DFT results

When an ordered monolayer of the silanetriol C6H8O3Si (O-H* + R-Si(OH)3 → O-Si(OH)2R* + H2O, R = phenyl) on hydroxylated monoclinic ZrO2(-111), with 4.5 bridging OH per nm² is calculated with rev-vdW-DF2 (remark: not checked against measurements; the silanes aren't cross-linked; a small difference, which magnifies errors; at one density or more, includes a rearrangement of the surface; at one density or more, protons moved, so the layer isn't quite the equation's product), the energy change per molecule added on taking the packing density from 2.25 to 4.51 per nm² (negative if energy is released) is -0.9 eV.